## monoclinic HfO₂, Sc_Hf–W_Hf complex, charge -1, spin 1, about C1 symmetry, nucleus: O with 1 W at 1.99 Å, 1 Hf at 2.03 Å and 1 Sc at 2.17 Å, 1.99 Å from the atom with the most spin
r2SCAN on HSE06 geometries results
remark: in a test radical the isotropic part was over 25% off the all-electron value
¹⁷O A_iso: -3.45 MHz
¹⁷O dipolar hyperfine coupling T (A∥ = a_iso + 2T): -2.47 MHz

## monoclinic O₂Zr, Sc_Zr, charge +1, spin 1, about C1 symmetry, nucleus: O with 1 Sc at 2.19 Å and 2 Zr at 2.19 to 2.30 Å, 2.73 Å from the atom with the most spin
PBEsol on HSE06 geometries results
remark: a lower, rearranged state exists
¹⁷O A_iso: -14.8 MHz
¹⁷O dipolar hyperfine coupling T (A∥ = a_iso + 2T): -33.0 MHz
¹⁷O quadrupolar coupling constant CQ: -6.98 MHz
Voronoi spin population of the atom: 0.618 electrons

## α-Al2O3 (R-3c), Pt on Al's site, charge 0, spin 1/2, about C1 symmetry, nucleus: O with 3 Al at 1.80 to 1.92 Å and 1 Pt at 2.14 Å, 2.14 Å from the atom with the most spin
HSE06 results
¹⁷O A_iso: -101 MHz
¹⁷O dipolar hyperfine coupling T (A∥ = a_iso + 2T): -24.5 MHz
¹⁷O quadrupolar coupling constant CQ: 2.60 MHz
ηQ: 0.64
Voronoi spin population of the atom: 0.141 electrons
s-projected spin magnetization within the atom's PAW sphere: 0.012 electrons